Compound, System, Theory, Remark, Result
W(110) (clean surface), "reaction MoCl5 → MoCl4* + Cl* at a full inhibitor layer of trimethylamine (bound by NMe3 → C3H8N* + ½ H2; 3.4 per nm²), less one molecule per cell,, 10 Pa gas pressure, 1.48 nm² cell", transition-state theory on rev-vdW-DF2//r2SCAN+rVV10, not checked against measurements; an unconfirmed saddle; other bonds change too; with estimated vibrations, common logarithm of the rate coefficient for the reverse process (per second) at 400 °C 3.9
Ru(0001) (clean surface), "reaction C6H13S* + H2 → HexSH + H* at a full inhibitor layer of hexanethiol (bound by HexSH → C6H13S* + ½ H2; 5.7 per nm²), 10 Pa gas pressure, 1.57 nm² cell", transition-state theory on optB88-vdW//r2SCAN+rVV10, r2SCAN+rVV10 missed its lab check on layers' densities and losses; a higher saddle may lie on the way; a lower path may exist, common logarithm of the rate coefficient for the reverse process (per second) at 250 °C 12.2; log10 of the reaction probability per impingement at T = 250 °C -18.5
Mo(110) (clean surface), "reaction Mo(NtBu)2(NMe2)2 → Mo(NtBu)2(NMe2)* + NMe2* (Mo(NtBu)2(NMe2)2 = bis(tert-butylimido)bis(dimethylamido)molybdenum) at a full inhibitor layer of ethanol (bound by EtOH → C2H5O* + ½ H2; 5.9 per nm²), less one molecule per cell,, 10 Pa gas pressure, 1.54 nm² cell", transition-state theory on rev-vdW-DF2//r2SCAN+rVV10, "not checked against measurements; a lower path may exist; a product has no bond to the surface, and might desorb; from a constrained structure, not a true saddle; the inhibitors move aside, over an unknown barrier; the reference layer relaxed to a lower form; with estimated vibrations", common logarithm of the rate coefficient for the reverse process (per second) at 250 °C -2.5
pristine (100) surface of TiN, "reaction MoF6 → MoF5* + F* at a full inhibitor layer of pyridine (bound by pyridine → C5H4N* + ½ H2; 4.5 per nm²), 10 Pa gas pressure, 1.78 nm² cell", transition-state theory on optB88-vdW//r2SCAN+rVV10, "not checked against measurements; each molecule is taken to wait as the bound ion; from a constrained structure, not a true saddle; the top may be a constrained point on the way into the layer; with estimated vibrations", common logarithm of the rate coefficient for the reverse process (per second) at 400 °C 6.3
amorphous HfO2 with 6.7 OH per 100 Å² of surface, "reaction O-H* + SiPh(OMe)3 → O-SiPh(OMe)2* + MeOH (SiPh(OMe)3 = trimethoxy(phenyl)silane), 10 Pa gas pressure, 1.19 nm² cell", transition-state theory on rev-vdW-DF2//r2SCAN+rVV10, this method missed its lab check on sticking probabilities; one patch of a glass that a learned potential made; the saddle covers only part of the step, common logarithm of the rate coefficient for the reverse process (per second) at 250 °C 8.3; log10 of the reaction probability per impingement at T = 250 °C -2.5